amorphous InGaZnO4 of low density (5.53 g/cm³), Zn atom (bonded to 4 O at 1.89 to 1.99 Å), defect-free, quenched sample 6 / LAK on r²SCAN geometries (remark: such values missed their lab check; a learned potential made the glass) / quadrupole coupling C_Q of ⁶⁷Zn 31.5 MHz